First-principles data

r²SCAN+rVV10 predicts that neutral V_O (4-fold site) in MnO6Pt3 (Cmmm) (30-atom simulation cell) (remark: not the ground state) has a net spin magnetic moment per cell of 13 μ_B and a highest spin moment of any atom of 4.252 μ_B. mBJ gives Mn substituting for Cd in CdSiP2 (I-42d) (1 in 10) a net spin magnetic moment per cell of 5 μ_B and a highest spin moment of any atom of 4.065 μ_B. HSE06 gives a neutral Bi-on-I antisite in PrBi2O4I (P4/mmm) (32-atom cell) a net spin magnetic moment per cell of 6.001 μ_B and a highest spin moment of any atom of 1.661 μ_B. PBEsol gives P_O (site 3 of 6) in Bi2O12S3 (C2/c) (1/24 substitution) a net spin magnetic moment per cell of 1 μ_B and a highest spin moment of any atom of 0.403 μ_B. r²SCAN+rVV10 gives Mo_Ge in Bi4GeTe7 (P-3m1) (1/4 substitution) (remark: doubtful: the moment doesn't fit the electron count, so bands are partly filled on this k-mesh) a net spin magnetic moment per cell of 3.781 μ_B and a highest spin moment of any atom of 2.676 μ_B. LDA predicts that Se substituting for Cl in Rb2ZrClBr5 (I4mm) (1 in 4) has a net spin magnetic moment per cell of 1 μ_B and a highest spin moment of any atom of 0.762 μ_B. r²SCAN+D3(BJ)-ATM predicts that neutral V_Cl (site 2 of 2) in Cl6LiNa2Sc (R3) (40-atom simulation cell) has a net spin magnetic moment per cell of 1 μ_B and a highest spin moment of any atom of 0.423 μ_B. LDA gives Bi_Se (3-fold site) in Se5Ti (Cmcm) (3.33% Bi doping) (remark: doubtful) a net spin magnetic moment per cell of 0.000 μ_B and a highest spin moment of any atom of 0.000 μ_B. r²SCAN+rVV10 predicts that Co substituting for Se (site 2 of 3) in ZrSe3 (P21/m) (1 in 24) (remark: doubtful: the moment doesn't fit the electron count, so bands are partly filled on this k-mesh) has a net spin magnetic moment per cell of 2 μ_B and a highest spin moment of any atom of 1.863 μ_B. PBEsol gives In4NO7Sr2 (P1) (distant dopant pair) a net spin magnetic moment per cell of 2 μ_B, a highest spin moment of any atom of 0.660 μ_B and an E(pair) − E(isolated defects) of 0.001 eV. PBEsol gives Li_Al (15-fold site) in Al2Fe3Si3 (P-1) (1/8 substitution) (remark: doubtful) a net spin magnetic moment per cell of 0.217 μ_B and a highest spin moment of any atom of 0.069 μ_B. r2SCAN predicts that Ge_O in nickel(II) oxide (R-3m) (1/32 substitution) has a net spin magnetic moment per cell of 0.000 μ_B and a highest spin moment of any atom of 1.602 μ_B. TM predicts that Ir_Ti in antiferrodistortive STO (1/8 substitution) has a net spin magnetic moment per cell of 1 μ_B and a highest spin moment of any atom of 0.588 μ_B. LDA predicts that Sb_Mg in magnesium aluminum oxide (Cmcm) (1/10 substitution) has a net spin magnetic moment per cell of 1 μ_B and a highest spin moment of any atom of 0.343 μ_B. r2SCAN gives Mn_Pb in B1 lead(II) sulfide (1/16 substitution) a net spin magnetic moment per cell of 5.002 μ_B and a highest spin moment of any atom of 4.457 μ_B. optB88-vdW gives Li_Mo in 2H-molybdenum disulphide (1/8 substitution) (remark: doubtful) a net spin magnetic moment per cell of 1.093 μ_B.